DFT results

Calculations on the (110) intermetallic ZrTiAg surface in P4/nmm, No. 129 (9.8 Å thick film) with r2SCAN+D3(BJ)-ATM yield a near-Fermi-level density of states (DOS, window half-width ≈ 0.2 eV) of 1.189 states/eV per atom.
With DFT-PBEsol, we obtain for the (010) intermetallic PdAuBi$_{4}$ surface in P2$_{1}$/c, No. 14 (10.2 Å thick film) a γ$_{surf}$ of 0.42 J m-2.
With MS-B86bl, we obtain for the (110) surface of Sc5SiS4 in I4/m (17.5 Å film) (remark: doubtful: it includes the strain energy of another functional's geometry) a γ$_{surf}$ of 0.73 J m-2.
With r2SCAN+D3(BJ), we obtain for Ta$_{3}$TeSe$_{5}$ in Cm, No. 8 a volume per atom of 22.8 A^3/atom.
With DFT-HSE06, we obtain for Te-site As (next to 1 Cd, 2 Mg and 1 Zn) in magnesium cadmium zinc telluride (MgCdZn$_{2}$Te$_{4}$) in Pm, No. 6 (25% As-doped) a calculated largest energy gap near the Fermi level of 1.751 eV and a calculated HOMO-LUMO energy gap ΔE$_{HL}$ of 0.000 eV.
Calculations on a (100) slab of copper indium iron selenide (Cu$_{2}$InFeSe$_{4}$) in I$\bar{4}$2m, No. 121 (11.3 Å thick film) with PET-OMat-S (machine-learned potential) yield a γ$_{surf}$ of 0.55 J m-2.
Calculations on the (11$\bar{2}$0) intermetallic Ti$_{2}$Mo$_{3}$ surface in R$\bar{3}$m, No. 166 (13.2 Å thick film) with rVV10 yield a calculated energy gap of 0.00 eV.
Calculations on intermetallic Ti$_{3}$Ru in P4/mmm, No. 123 with WC (remark: doubtful: it includes the strain energy of another functional's geometry) yield a ΔE$_{f}$ of -0.37 eV/atom.
Calculations on a sheet of Sn$_{3}$HfS$_{5}$Se$_{3}$ in Pm, No. 6 (2L) with HISS yield a VBM depth below vacuum of 6.91 eV.
With DFT-HSE06, we obtain for SrCeN2 in R-3m (remark: doubtful: it includes the strain energy of another functional's geometry) a ΔE$_{f}$ of -1.36 eV/atom.
With OFR2, we obtain for Cs2HgBr in Cmcm a calculated energy gap of 0.00 eV.
Calculations on InGa4P4As in R3m with DFT-PBEsol yield an elastic tensor component C$_{13}$ of 38.48 GPa, an elastic tensor component C$_{33}$ of 158.5 GPa, an elastic tensor component C$_{44}$ of 39.82 GPa, a Hill-averaged Poisson ratio of 0.254, an empirical-model Hv of 6.817 GPa and an aggregate compressional wave velocity V$_{P}$ of 5.486 km s⁻¹.